Computed values

InMo(BO3)2 (R-3), temperature: 300, mass of: In, mass: 96.0 | Boltzmann equation in r2SCAN+U, with In's mass set to 96 (remark: without scattering by spins) | r2SCAN+U Boltzmann-transport lattice thermal conductivity κ_lat at 300 K, averaged over x, y and z, with the mass of one element artificially changed 22.73 W/mK | phonon thermal conductivity κ_ph in the best heat-conducting direction at 300 K with the mass of one atomic species altered (Boltzmann transport, r2SCAN with a Hubbard U correction) 23.80 W/mK | minimum over directions of the lattice thermal conductivity κ_l at 300 K from r2SCAN+U Boltzmann transport with mass substitution on one element 20.60 W/mK | ratio of κ_ph in the most conductive direction to that in the least conductive at 300 K with one element assigned a different mass (BTE, r2SCAN with Hubbard U) 1.16 | mean lattice thermal conductivity κ_l at 300 K with all elements monoisotopic and one assigned a different mass (Boltzmann transport, r2SCAN with a Hubbard U) 23.42 W/mK | κ_L along a at 300 K (r2SCAN+U BTE, one element's mass changed) 23.80 W/mK